First-principles data

Task: estimate the r2SCAN+rVV10 result for the Ruddlesden-Popper form of Sr2TiO4 ((001) film at +2% biaxial strain, space group I4/mmm) (remark: not checked against measurements).
Answer: mean bond distance around Sr 2.673 Å, shortest Sr–X bond (X = any bonded atom) 2.450 Å, effective number of nearest neighbors around Sr 8.5, largest Sr displacement magnitude u_max from ideal positions 0.02 Å, mean bond distance around Ti 1.972 Å and shortest Ti–X bond (X = any bonded atom) 1.962 Å

Task: estimate the r²SCAN result for Ge_Si at a single Shockley stacking fault (1SSF) of type (4,2) on (0001) in SiC (#186) (6H polytype, Zhdanov numbers counted towards the Si face, charge 0) (remark: not checked against measurements).
Answer: segregation energy at the site closest to the fault plane (negative = bound) 0.020 eV and segregation energy at the lowest-energy site near the fault (negative = bound) 0.000 eV

Q: What does rev-vdW-DF2//r2SCAN+rVV10 give for the reaction N-MoCl4* + NH3 → N-MoCl3(NH2)* + HCl (co-reactant's ligand exchange; following N-H* + MoCl5 → N-MoCl4* + HCl; the grafted Mo is bonded to one N of the surface; one surface proton has also moved) on β-phase Si3N4(0001) with surface group densities of 6.0 nm⁻² (NH2) and 6.0 nm⁻² (NH) (1.50 nm² cell) (remark: r2SCAN+rVV10 missed its lab check on barriers)?
A: The barrier height referenced to the adsorbed state is 1.29 eV and the E_TS relative to separated reactants is 0.48 eV.

Task: estimate the r2SCAN-D4//ωB97X-D3(BJ) result for the ionizing collision of an electron with a free NbF4(NCO) molecule producing NbF3(NCO) + F⁺ + 2e (remark: not checked against measurements).
Answer: minimum energy thermochemically required for the reaction at 0 K 22.93 eV

Q: What does r2SCAN-D4//PBE0-D3(BJ) give for the gas-phase reaction TiCl3(NEt2) → TiCl2(NEt2) + Cl?
A: The BDE_298 is 430.5 kJ mol⁻¹.

Q: What does RPBE give for the Si adatom on the Si-terminated (021) surface of C49 ZrSi2 (top atoms shifted to the lowest form found in the cut's own cell) (remark: not checked against measurements; uses lower magnetic states in which it wasn't relaxed)?
A: The effective formation energy (stoichiometric bulk reference, 300 °C) is 0.21 eV.

Q: What does scalar-relativistic r2SCAN give for an isolated neutral Cd–Te atom pair (lowest electronic state found, classical scattering by the repulsive part of the potential, by centre-of-mass energy) (remark: not checked against measurements)?
A: The σ_m at 100 eV is 5.43 Å², the σ_m at 300 eV is 3.58 Å², the σ_m at 1000 eV is 2.04 Å² and the σ_m at 3000 eV is 1.11 Å².

Task: estimate the r2SCAN+rVV10 result for the reaction Si-O + HF → Si-F + H-O of one molecule with one Si-O bond in amorphous SiO2 (at one 1.63 Å bond picked as typical, with the attacked Si bonded to 4 O, and the leaving O to 2 Si at an angle of 126° to the bond, in the product) (remark: a learned potential made the glass).
Answer: d(Si–O) between the attacked and leaving atoms 3.35 Å, r(Si_attacked–F_molecule) 1.61 Å, distance of the transferred hydrogen atom from the molecule's fluorine atom 1.78 Å and distance between the leaving-group oxygen and the transferring hydrogen 0.96 Å

Task: estimate the transition-state theory on r2SCAN+rVV10 result for Si2Cl6 adsorbed on Si(100)-(2×1), with one H on each dimer atom (1.18 nm² cell, gas at 10 Pa) (remark: not checked against measurements).
Answer: lg θ_eq for molecular adsorption at 250 °C, with no reactions considered -9.6

Q: What does rev-vdW-DF2//r2SCAN+rVV10 give for HfCl4 adsorbed on a full inhibitor layer of butanal (bound by butanal → C4H7O* + ½ H2; 5.9 per nm²), less one molecule per cell, on bare Mo(110) (1.54 nm² cell) (remark: not checked against measurements; the adsorbed precursor has a lower state, perhaps behind a barrier)?
A: The molecular adsorption energy (negative if bound) is -0.36 eV.

Q: What does HSE give for Sr on Hf's site in monoclinic HfO2 (P21/c) (net spin 0 μB at charge 0 and 1 μB at charge -1, in a metastable form at charge 0) (remark: one charge is never the lowest (negative U))?
A: The acceptor level (-/0) above E_v is 1.17 eV and the acceptor level (-/0) below E_c is 4.55 eV.

Task: estimate the DFT-LDA result for a (111) superlattice composed of the perovskites SrTiO3 and CaTiO3 (3 and 1 cation planes in turn, stress-free) (remark: not checked against measurements).
Answer: ΔE_f w.r.t. 0.75 SrTiO3 + 0.25 CaTiO3 (both perovskite) 52.5 meV per formula unit

Task: estimate the r2SCAN-D4/SMD//B3LYP-D4 with no outer waters result for the aqueous half-reaction [VO(OH)3] + H2O + H⁺ + e⁻ ⇌ [VO(OH)2(H2O)2] (remark: the same calculation in ωB97M-V/SMD missed its lab check; the method's mean absolute error on like measurements is 0.26 V).
Answer: standard reduction potential E° versus the standard hydrogen electrode -0.16 V

Q: What does transition-state theory on r2SCAN+rVV10 give for a single Mo adatom on one layer of pseudomorphic Pd on Cu(100) (remark: not checked against measurements; the adatom is metastable, as it's lower once it enters or rearranges the surface; the adatom is partly embedded, or the surface buckles under it; probably depends on the cell's size; functionals disagree on its spin; the added element's arrangement is assumed)?
A: The adatom hop rate per path along the easy diffusion direction at 25 °C is 48000 s⁻¹, the adatom hop rate per path along the easy diffusion direction at 100 °C is 1.9e+06 s⁻¹, the adatom hop rate per path along the easy diffusion direction at 250 °C is 1.2e+08 s⁻¹ and the adatom hop rate per path along the easy diffusion direction at 400 °C is 1.2e+09 s⁻¹.

Q: What does r2SCAN with a full core hole give for an O atom (neighbours Ga at 1.79 Å (which has 4 O), Zn at 1.93 Å (4 O), Zn at 1.94 Å (4 O); 3.59 Å from the defect) at an O vacancy (charge +2; the missing O was bonded to 1 In, 1 Ga and 2 Zn; nearest metals Ga at 2.0 Å, Zn at 2.1 Å, Zn at 2.6 Å, In at 2.7 Å and Zn at 3.2 Å) in amorphous In-Ga-Zn-O (In:Ga:Zn = 1:1:4) (1 eV broadening, energy scale calibrated to ZnO's measured peak) (remark: not checked against measurements; a learned potential made the glass; includes a lasting rearrangement of the glass)?
A: The σ_peak (O K-edge absorption, 1st of 3 peaks) is 0.67 Mb, the X-ray absorption cross-section σ at the 2nd of 3 O K-edge peaks is 1.13 Mb and the O K-edge XAS peak height (absolute cross section, 3rd of 3 peaks) is 0.43 Mb.

Q: What does rev-vdW-DF2 give for Zr on Mo's site in free-standing monolayer 2H-MoTe2 (remark: not checked against measurements)?
A: The E_form (neutral, hcp Zr and bcc Mo references) is -0.83 eV.